formula & system & theory & Sr-H distance (center to ligand) [Å] & H-Sr-H angle [degrees] \\
\hline
gaseous SrH2⁻ & doublet, anion of: strontium dihydride & ωB97X-D3(BJ) & 2.263 & 116 \\